First-principles data

crystal  case  method  remark  average bond length in cation layer 1 from the surface (averaged over both surfaces) [Å]  average bond length in cation layer 2 from the surface (averaged over both surfaces) [Å]  average bond length in cation layer 3 from the surface (averaged over both surfaces) [Å]  average bond length in cation layer 4 from the surface (averaged over both surfaces) [Å]  average bond length in cation layer 5 from the surface (averaged over both surfaces) [Å]  average bond length in cation layer 6 from the surface (averaged over both surfaces) [Å]
freestanding Hf0.5Zr0.5O2 membrane with (100) faces and 16 cation layers, derived from the tetragonal P42/nmc polymorph  indexed on a 3.6 × 3.6 × 5.2 Å cell, Hf and Zr in alternate planes, bare  r2SCAN+rVV10  not checked against measurements  2.108  2.138  2.109  2.144  2.131  2.150